Q: What does PBE+SOC give for Li2MgPb (#225)?
A: The density of states within about 0.2 eV of the Fermi level is 0.262 states/eV per atom and the mean Fermi velocity is 8.006 10⁵ m/s.